formula	space group	case	theory	remark	result
wolframite-type InVO4	P2/c	Pb substituting for In, 1 in 4	LDA	-	calculated widest gap near the Fermi level 0.790 eV; calculated gap between filled and empty levels 0.000 eV
CoAuCuSn$_{3}$(10$\bar{1}$0)	P$\bar{3}$m1, no. 164	10.6 Å slab	LDA	-	calculated band gap 0.0 eV
ordered Hg$_{0.2}$Mg$_{0.4}$Zn$_{0.4}$Se$_{0.2}$Te$_{0.8}$	Cm, no. 8	-	r²SCAN	-	mean electron effective mass 0.12 m_e
CaRuIrSi2	I-4m2	(100) surface, 8.2 Å film	rev-vdW-DF2	-	work function 4.5 eV
KIrS$_{2}$	R$\bar{3}$m, no. 166	neutral vacancy on the potassium sublattice, 28-atom supercell	HSE06	doubtful: a missing or small moment may come from starting with too little spin, or none	calculated gap between filled and empty levels 0.000 eV
CuI$_{2}$Cl	P2$_{1}$/m, no. 11	-	SevenNet-l3i5 (machine-learned potential)	-	elastic Debye temperature 104.8 K
NbW$_{4}$Mo	C2/m, no. 12	-	r²SCAN	-	density of states within about 0.4 eV of the Fermi level 0.419 states/eV per atom
Ti$_{4}$C$_{3}$Sb	P6$_{3}$/mmc, no. 194	phosphorus substitutional on carbon (site 1 of 2), doped with 5.56% phosphorus	r²SCAN	-	lattice constant a 3.174 Å; lattice constant c 23.31 Å; mean distance from the doped site to its 6 nearest neighbours 2.349 Å; change in volume per atom 1.973 %